First-principles data

Crystal, Symmetry, Case, Theory, Remark, Result
gas-phase reaction WOI2 → WOI + I, -, -, a collision-limit estimate on ωB97M-V//PBE0-D3(BJ) with Lindemann falloff, not checked against measurements, "log10 of an upper bound on the rate constant in s⁻¹ (300 °C, in 100 Pa of N2) -15.1"
zinc-blende GaAs, F-43m, "O on As's site next to a vacancy of Ga, in its lowest form at each charge", DD-r2SCAN, -, "relaxation volume (charge -2, Fermi level at the valence band top) -30.8 Å³; relaxation volume (charge -2, Fermi level at the conduction band bottom) -67.1 Å³; slope of the formation energy with tensile biaxial strain in the (001) plane (charge -2, Fermi level at the valence band top) 165 meV/%; slope of the formation energy with tensile strain under uniaxial stress along [110] (charge -2, Fermi level at the valence band top, minimum over orientations) 52 meV/%; slope of the formation energy with tensile strain under uniaxial stress along [110] (charge -2, Fermi level at the valence band top, maximum over orientations) 110 meV/%"
gas-phase dissociation RuMeCl → RuMe + Cl, -, -, B2GP-PLYP-D3(BJ)//ωB97X-D3(BJ), not checked against measurements; a ground state's spin is unsure, bond dissociation energy at 0 K 3.62 eV
OH-terminated amorphous SiO2 (4.1 OH nm⁻²), -, "N atom (in C6H16NSi; bonded to 2 C and Si; accepting an H bond from O) of reacted SiH3(NiPr2) (split into C6H16NSi (on O) and H (on Si)), surface coverage 0.69 nm⁻²", PBEsol ΔSCF on r2SCAN+rVV10 geometries, "not checked against measurements; one small patch, and a learned potential made the glass; the surface is metastable, as it has a lower form; other products may be lower", core-level N 1s binding-energy shift (relative to N bonded to 2 C and Si in gaseous SiH3(NiPr2)) 0.63 eV